Computed values

crystal & space group & system & functional & remark & result \\
\hline
Ba$_2$Ag$_3$P & Pmm2, No. 25 & - & r2SCAN meta-GGA & - & density of states within about 0.2 eV of the Fermi level 0.406 states/eV per atom; Drude plasma energy (mean over directions) 3.185 eV; resistivity times mean free path, ρλ (mean over directions) 25.93 10⁻¹⁶ Ω m² \\
TaRuPtPd & Pmmm & - & DFT-LDA & - & density of states within about 0.2 eV of the Fermi level 0.663 states/eV per atom; mean Fermi velocity 3.469 10⁵ m/s \\
Hf$_5$Cd & P4/mmm, No. 123 & uniaxially strained by +2% along [100] & AM05 & - & density of states within about 0.2 eV of the Fermi level 1.177 states/eV per atom; energy relative to the unstrained cell 2.736 meV/atom; uniaxial stress, positive in tension 2.077 GPa \\
Sc4PSb3 & Cmmm & - & HSE06 hybrid DFT & - & density of states within about 0.2 eV of the Fermi level 0.101 states/eV per atom \\
Pb$_3$Si$_2$C$_3$ & Fmm2, No. 42 & - & WC & - & density of states within about 0.2 eV of the Fermi level 0.588 states/eV per atom \\
C40 NbGe$_2$ & - & - & r2SCAN meta-GGA & doubtful: the average over energy may be far from the value at the Fermi level itself, and can even change the other way & density of states within about 0.2 eV of the Fermi level 0.383 states/eV per atom \\
Cu$_3$ZnGa$_2$ & P4/mmm, No. 123 & using the Ir$_3$ZnGa$_2$ cell parameters & r2SCAN meta-GGA & - & density of states within about 0.2 eV of the Fermi level 0.234 states/eV per atom \\
HfFeIrIn & F-43m, No. 216 & - & SOGGA & - & density of states within about 0.2 eV of the Fermi level 0.248 states/eV per atom; mean Fermi velocity 2.490 10⁵ m/s \\
Mg$_2$NiGa$_3$ & Pmm2, No. 25 & using the Mg$_2$PdGa$_3$ cell parameters & HSE12+SOC & doubtful: the k-mesh, or the interpolation on it, may be too coarse & density of states within about 0.2 eV of the Fermi level 0.312 states/eV per atom \\
Nb2W5 & R-3m & - & OFR2 & - & density of states within about 0.2 eV of the Fermi level 0.411 states/eV per atom \\
Sc$_2$PBi & P6$_3$/mmc, No. 194 & under an applied pressure of 1.5 GPa & r²SCAN+SOC & - & density of states within about 0.2 eV of the Fermi level 0.471 states/eV per atom \\
ZrTiCuIn & P4mm, No. 99 & - & HSE06 hybrid DFT & - & density of states within about 0.2 eV of the Fermi level 0.586 states/eV per atom \\